Computed values

With r²SCAN+rVV10, we obtain for CuErCsSe₃ (space group Cmcm) a net moment without 4f moments of 0.00 μB per formula unit. With r²SCAN+U, we obtain for Mo₂Nd₂O₇ (space group I4₁/a) a net moment without 4f moments of 4 μB per formula unit and a magnetisation without 4f moments of 0.32 T. With r²SCAN+U, we obtain for Sm2NiSnO6 (space group P21/c) a net moment without 4f moments of 0.00 μB per formula unit. Calculations on Pr2Co15Al2 (space group R-3m) with r2SCAN yield a net moment without 4f moments of 23.59 μB per formula unit, a magnetisation without 4f moments of 1.09 T and a spin polarisation at Fermi level percent without 4f moments of -47. With r2SCAN, we obtain for HoNi10Si2 (space group P4/nmm) a net moment without 4f moments of 0.00 μB per formula unit. With r2SCAN, we obtain for AlMnNd₃S₇ (space group P6₃) a net moment without 4f moments of 0.00 μB per formula unit. With r2SCAN, we obtain for Tb (space group R-3m) a net moment without 4f moments of 0.00 μB per formula unit. With r²SCAN+rVV10, we obtain for FeTb₇I₁₂ (space group R-3) a net moment without 4f moments of 1 μB per formula unit and a magnetisation without 4f moments of 0.016 T.